DFT results

The neutral v_S defect (site 5 of 5) in TaW3S5Se3 (Pm, monoclinic) (pure-element reservoirs, 24-atom supercell) was studied in HSE06+D3(BJ) (remark: doubtful: it includes the strain energy of another functional's geometry), where its formation energy E_f equals 3.54 eV.
A neutral Ga vacancy in GaAlNP (P3m1) (36-atom cell, from the pure elements) was studied in PET-OMAD-S (machine-learned potential), where its formation energy E_f equals 3.12 eV.
The neutral v_In defect (site 1 of 5) in In5AlAs2Sb4 (P1, triclinic) (pure-element reservoirs, 36-atom supercell) was studied in SOGGA (remark: doubtful: it includes the strain energy of another functional's geometry), where its formation energy E_f equals 2.92 eV.
Within MACE-MPA-0 (machine-learned potential), a neutral Al-on-Ru antisite (next to 9 Al, 4 Cu and 1 Ru) in Ru3CuAl6 (Amm2) (30-atom cell, from the pure elements) is found to have a formation energy E_f of 1.79 eV.
Within HSE06+D3(BJ), a neutral S vacancy in ZrSSe (P2/m) (24-atom cell, from the pure elements) (remark: doubtful: it includes the strain energy of another functional's geometry) is found to have a formation energy E_f of 4.10 eV.
Within DFT (r2SCAN), the neutral v_Ni defect (site 2 of 3) in Ni5Si (Pmmn, orthorhombic) (24-atom simulation cell, Ni-rich chemical potentials) is found to have a formation energy E_f of 1.32 eV.
Within r2SCAN+D3(BJ), a neutral Se vacancy (site 4 of 5) in In6Ga2Te3Se5 (P3m1) (48-atom cell, from the pure elements) is found to have a formation energy E_f of 2.81 eV.
The neutral Hg_S defect (next to 4 Zn) in HgZn5S3Se3 (Pm, monoclinic) (pure-element reservoirs, 24-atom supercell) was studied in DFT (r2SCAN), where its formation energy E_f equals 4.37 eV.
Within hybrid DFT (HSE06), the neutral v_Te defect in Hf3Te (P1, triclinic) (32-atom simulation cell, Hf-rich chemical potentials) (remark: doubtful: it includes the strain energy of another functional's geometry) is found to have a formation energy E_f of 1.60 eV.
The neutral Al_i defect in La2AlSi (Amm2, orthorhombic) (pure-element reservoirs, 48-atom supercell) was studied in MS1 (remark: doubtful: it includes the strain energy of another functional's geometry), where its formation energy E_f equals 1.84 eV.
Within hybrid DFT (HSE06), the neutral Sn_Ge defect (site 2 of 3) in ordered Sn0.25Ge0.75S0.5Se0.5 (R3m, rhombohedral) (pure-element reservoirs, 32-atom supercell) (remark: doubtful: it includes the strain energy of another functional's geometry) is found to have a formation energy E_f of -0.14 eV.
The neutral v_F defect (next to 1 Ag) in SrAg2BiF8 (P-1, triclinic) (pure-element reservoirs, 36-atom supercell) was studied in r2SCAN-L (remark: doubtful: it includes the strain energy of another functional's geometry), where its formation energy E_f equals 1.82 eV.
Within PET-OMat-S (machine-learned potential), a neutral Cr-on-Co antisite in Nb2Cr3Co (R-3m) (24-atom cell, from the pure elements) is found to have a formation energy E_f of 0.18 eV.
A neutral Ti interstitial in Ti4As3 (I-43d) (28-atom cell, As-rich) was studied in rMS-RPBEl (remark: doubtful: it includes the strain energy of another functional's geometry), where its formation energy E_f equals 5.02 eV.
Within DFT (PBEsol), the neutral v_Y defect (site 1 of 2) in Y3Sc2InN6 (P-3m1, trigonal) (pure-element reservoirs, 48-atom supercell) (remark: doubtful) is found to have a formation energy E_f of 8.99 eV.
The neutral In_i defect in CsInBr3 (R-3, rhombohedral) (pure-element reservoirs, 30-atom supercell) was studied in DFT (PBEsol), where its formation energy E_f equals 1.06 eV.
The neutral Br_i defect in AcBr2I (Cmcm, orthorhombic) (pure-element reservoirs, 24-atom supercell) was studied in HSE06+D3(BJ) (remark: doubtful: it includes the strain energy of another functional's geometry), where its formation energy E_f equals 1.53 eV.
The neutral v_Te defect (next to 4 Hg) in ordered Cd0.25Hg0.75Te (P-4m2, tetragonal) (pure-element reservoirs, 32-atom supercell) was studied in r2SCAN+D4, where its formation energy E_f equals 1.87 eV.
The neutral Ni_Co defect in RuCoNi2Al4 (P4/mmm, tetragonal) (pure-element reservoirs, 32-atom supercell) was studied in DFT (r2SCAN), where its formation energy E_f equals -0.06 eV.
Within WC, a neutral S vacancy in LaSF (P63/mmc) (24-atom cell, from the pure elements) is found to have a formation energy E_f of 4.93 eV.
Within DFT (PBEsol), the neutral v_Li defect in Li2HgHF6 (C2/m, monoclinic) (pure-element reservoirs, 30-atom supercell) is found to have a formation energy E_f of 6.04 eV.
A neutral Co vacancy (next to 8 Co, 1 Nb, 1 Ta and 2 Ti) in TiTaNbCo9 (Amm2) (24-atom cell, from the pure elements) was studied in DFT (PBEsol) (remark: doubtful: the cells may differ in a second way, such as a distortion that only some of them made, so their differences needn't come from the stated change), where its formation energy E_f equals 2.16 eV.
Within SCAN, the neutral P_i defect in Ba2P7Br (P21/m, monoclinic) (pure-element reservoirs, 40-atom supercell) (remark: doubtful: it includes the strain energy of another functional's geometry) is found to have a formation energy E_f of 1.98 eV.
The neutral v_Ga defect (site 2 of 2) in ordered Mg0.5Zn0.5Rh2Ga (P4/mmm, tetragonal) (pure-element reservoirs, 32-atom supercell) was studied in DFT (r2SCAN), where its formation energy E_f equals 4.37 eV.
The neutral Li_Se defect (3-fold site) in Cs2Li2ThSe4 (C2/m, monoclinic) (pure-element reservoirs, 27-atom supercell) was studied in DFT (PBEsol), where its formation energy E_f equals 5.10 eV.
Within optB88-vdW, the neutral v_Zr defect (site 1 of 2) in Zr2Ta2WC5 (Cm, monoclinic) (pure-element reservoirs, 30-atom supercell) (remark: doubtful: it includes the strain energy of another functional's geometry) is found to have a formation energy E_f of 5.30 eV.
A neutral B vacancy in LaCoBC (P4/nmm) (32-atom cell, from the pure elements) was studied in PET-OMat-S (machine-learned potential), where its formation energy E_f equals -1.33 eV.
A neutral V vacancy in VIrO5 (C2/c) (28-atom cell, from the pure elements) was studied in r2SCAN+D3(BJ), where its formation energy E_f equals 11.01 eV.
The neutral Al_Ca defect (12-fold site) in Ca3Ga4Al2 (C2/m, monoclinic) (pure-element reservoirs, 27-atom supercell) was studied in r2SCAN+SOC (remark: doubtful: it includes the strain energy of another functional's geometry), where its formation energy E_f equals 2.70 eV.
The neutral v_C defect (site 2 of 2) in Ti5NbC2N4 (P3m1, trigonal) (pure-element reservoirs, 48-atom supercell) was studied in PET-OMAD-S (machine-learned potential), where its formation energy E_f equals 1.15 eV.
The neutral La_i defect in LaRuNAs (P4/nmm, tetragonal) (pure-element reservoirs, 32-atom supercell) was studied in TM (remark: doubtful: it includes the strain energy of another functional's geometry), where its formation energy E_f equals 2.54 eV.
Within DFT (r2SCAN), the neutral Si_C defect in GeSiCSn (I212121, orthorhombic) (pure-element reservoirs, 32-atom supercell) is found to have a formation energy E_f of 0.05 eV.